DFT results

intermetallic TaCu2 (11-20) surface (#191), 6.3 Å film by r2SCAN+SOC => mean density of states in a window of roughly ±0.2 eV centred on E_F 0.844 states/eV per atom
lithium niobate-type zinc metagermanate by HISS => theoretical largest energy gap near the Fermi level 4.786 eV, theoretical energy of the lowest unoccupied state relative to the highest occupied state 4.786 eV